crystal, space group, case, functional, formation energy E_f of the most favorable swap defect between two different elements [eV]
BaAg2SnS4, I222, elements: metals, r²SCAN+rVV10, 1.25